Simulation summary

At the DFT (r2SCAN) level, Si on Hf's site in HfSiO4 (I41/amd) (net spin 2 μB at charge +2 and 1 μB at charge +1) (remark: the same atoms are lower as another defect; one charge would lose its carrier to a band; from an extrapolated curve; such barriers missed their lab check, and real ones can be far lower) shows a classical capture barrier from the configuration-coordinate curves (hole capture at charge +1) of 0.32 eV and a Marcus capture barrier (hole capture at charge +1) of 0.32 eV.

At the rev-vdW-DF2 level, Mo(100) with one Mo atom 1.4 Å below the surface replaced by Rh shows a height of Rh above the clean surface's top atoms of -1.20 Å, a displacement of Rh from the lattice site of 0.27 Å, a distance from Rh to the nearest Mo of 2.66 Å, a Bader charge of Rh of -0.80 e and a largest displacement of a host atom of 0.36 Å.

At the r2SCAN+rVV10 level, N adatom on clean amorphous Al2O3 (coverage 0.90 per nm²) (remark: one small patch, and a learned potential made the glass) shows a shortest bond from adsorbate N to surface Al of 1.85 Å and a shortest bond from adsorbate N to surface O of 1.50 Å.

According to hybrid DFT (HSE06), the Va_N-S_N complex in cubic boron nitride (BN) (F-43m, no. 216) (in the lowest form on its migration path) (remark: the pair may not be bound; not checked against measurements) has a lowest principal value of the elastic dipole (positive if it expands the crystal) (charge +2, Fermi level at the valence band top) of 11.2 eV, a middle principal value of the elastic dipole (positive if it expands the crystal) (charge +2, Fermi level at the valence band top) of 25.1 eV and a highest principal value of the elastic dipole (positive if it expands the crystal) (charge +2, Fermi level at the valence band top) of 27.1 eV.

According to DFT (r2SCAN), AlSb (F-43m) with Ge on 1.56% of the Sb sites (2.7×10²⁰ cm⁻³) (periodic array of neutral dopants, at the undoped r2SCAN+rVV10 lattice, no spin-orbit coupling) (remark: not checked against measurements) has a shift of the valence band edge on doping (aligned at the host's cores) of 0.045 eV, a spectral weight kept by the valence band edge of 98 %, a share of the valence band edge on Ge of 2.3 %, a shift of the conduction band edge on doping (aligned at the host's cores) of 0.023 eV, a spectral weight kept by the conduction band edge of 100 % and a share of the conduction band edge on Ge of 0.3 %.

At the r2SCAN+rVV10 level, the Ca_Ga defect in gallium antimonide (GaSb) (remark: this charge state isn't settled) shows a Bader charge of the Ca atom (defect charge +1) of 1.38 e.

According to hybrid DFT (HSE06), an O vacancy near the interface of orthorhombic HfO2(100) on amorphous Al2O3 (0.1 Å into the orthorhombic HfO2 from interface 2, at a site bonded to 1 Al + 2 Hf) (remark: one site in one model) has a net spin moment (charge state -1) of 1 μB, a shortest distance across the vacancy, Al-Hf (charge state -1) of 3.00 Å and a largest Hirshfeld spin of one atom, on Hf (charge state -1) of 0.27 μB.

At the ωB97X-D3(BJ) level, gaseous Ti(tBu)(OMe)3⁻ (doublet, anion of: (tert-butyl)trimethoxotitanium) shows a largest O-Ti-O angle of 122 degrees.

At the PBEsol ΔSCF on r2SCAN+rVV10 geometries level, a surface O atom (bonded to W of the adsorbate; 2.7 Å above the adsorbate-free surface's top heavy atom) beside the adsorbed product of the step WF5* → WF4* + F* (earlier: WF6 dissociates at its bond to F) on bare monoclinic HfO2(-111) (coverage 0.76 per nm²) (remark: its lab check passed, but had no case like this; the product may have lower forms; less sure, as electrons probably drifted into a level that the hole pulls down) shows a core-level O 1s binding energy (from the vacuum level of the adsorbate-free surface, calibrated to one measured line) of 536.79 eV and a core-level O 1s binding-energy shift (relative to the substrate's own line) of 1.14 eV.

At the ωB97M-V//ωB97X-D3(BJ) level, the gas-phase protolysis Pt(CH3)3Cp + CH3C(O)OH → Pt(CH3C(O)O)(CH3)2Cp + CH4 shows a Eckart tunneling factor at the highest transition state (100 °C) of 4.3, a Eckart tunneling factor at the highest transition state (200 °C) of 2.3, a Eckart tunneling factor at the highest transition state (300 °C) of 1.7 and a Eckart tunneling factor at the highest transition state (400 °C) of 1.5.

According to r2SCAN ΔSCF on HSE06 geometries, a Si atom (bonded to 1 H at 1.43 Å and 3 N at 1.71 to 1.76 Å; bonded to the added H; 3.6 Å into the amorphous Si3N4 from the interface) at interstitial H (charge -1; 4.6 Å into the amorphous Si3N4 from the interface) in a stack of (001)Si/Si3N4 structure (remark: atoms' shifts narrowly missed their lab check; one small model of the interface; the frozen core made Si's shifts 12% too large in test molecules; includes this model's interface dipole) has a core-level Si 2p binding-energy shift (relative to the mean line inside the Si without the defect) of 1.20 eV.

According to rev-vdW-DF2, the band of the antisymmetric C-H stretch of CH2 bonded to C and Zn (mixed with the antisymmetric C-H stretch of CH3 bonded to C; one mode per cell) at the reacting site after the step Hf-O-H* + ZnEt2 → Hf-O-ZnEt* + C2H6 (earlier: HfCl4 binds at O-H and loses Cl as HCl, then H2O replaces the grafted group's Cl with OH, releasing HCl (three times)) on α-cristobalite SiO2(101) slab bearing 4.9 single silanols (≡Si-OH) per square nanometer of surface (1.6 nm² cell) (remark: such values missed their lab check in r2SCAN+rVV10; the product may have lower forms) has a harmonic wavenumber of 2979 cm-1.

At the binary-encounter-Bethe (BEB) theory on G0W0 levels//ωB97X-D3(BJ) level, gaseous ICl3 (name: iodine trichloride) (remark: not checked against measurements) shows a total electron-impact ionization cross section at 100 eV of 14.7 Å², a total electron-impact ionization cross section at 200 eV of 11.1 Å², a total electron-impact ionization cross section at 500 eV of 6.22 Å² and a total electron-impact ionization cross section at 1000 eV of 3.70 Å².

According to r2SCAN on HSE06 geometries, the F_C-Al_Si complex in 4H-silicon carbide (4H polytype, charge +1, spin 1/2, on the hexagonal site of Si and the quasi-cubic site of C, about Cs symmetry, nucleus: Si with 4 C at 1.87 to 1.91 Å, 2.89 Å from the atom with the most spin, mean of 2 alike) (remark: this charge is never the stable one) has a net spin on the atom (in its Voronoi cell) of 0.015 electrons.

According to DD-PBE0 on HSE06 geometries, the Zn_Ga-O_P complex in gallium phosphide (GaP) (charge -1, spin 1/2, about Cs symmetry, nucleus: Ga with 4 P at 2.35 to 2.37 Å, 3.92 Å from the atom with the most spin, mean of 2 alike) (remark: this charge is never the stable one; the isotropic part lacks core polarization) has an isotropic ⁶⁹Ga hyperfine coupling a of 148 MHz and an axial ⁶⁹Ga hyperfine coupling b (A∥ = a + 2b) of 5.34 MHz.

According to optB86b-vdW, monolayer MgCl2 on monolayer ZrS2 in antiparallel AbC BaC stacking (sites lettered from the bottom, anions in capitals, strained to a common lattice) (remark: not checked against measurements) has a valence band maximum relative to the vacuum above of -6.460 eV and a conduction band minimum relative to the vacuum above of -5.387 eV.